DFT results

r2SCAN+rVV10 predicts that the ligand transfer O* + MoF6 → O-MoF5* + F*, which hands F to a top Y atom (originally bonded to 5 O) on clean bixbyite Y2O3(111) (surface area of 1.94 nm² per cell) (remark: its electronic state is in doubt) has an equilibrium length of the newly formed F-Y bond in the optimized product structure of 2.25 Å and an equilibrium length of the newly formed Mo-O bond in the optimized product structure of 1.74 Å.